Simulation summary

compound & system & functional & remark & result \\
\hline
cubic BN & v$_\text{N}$-v$_\text{B}$ complex, charge +2, spin 1, about C3v symmetry, nucleus: B with 4 N at 1.56 to 1.57 Å, 3.86 Å from the atom with the most spin, mean of 6 alike & DFT-HSE06 & - & e²qQ/h for ¹¹B 0.08 MHz; spin density integrated over the atom's Voronoi cell 0.004 electrons; l = 1 component of the spin population in the atom's PAW sphere 0.003 electrons \\
α-quartz O$_2$Si & B$_\text{Si}$-As$_\text{Si}$ complex, charge -1, spin 1/2, about C1 symmetry, nucleus: B with 4 O at 1.45 to 1.49 Å, part of the defect, 2.9 Å from the atom with the most spin & DFT-HSE06 & this charge is never the stable one & e²qQ/h for ¹¹B -0.30 MHz; EFG asymmetry parameter η 0.62; spin density integrated over the atom's Voronoi cell -0.002 electrons; integrated s spin density inside the atomic PAW sphere -0.002 electrons; l = 1 component of the spin population in the atom's PAW sphere -0.003 electrons \\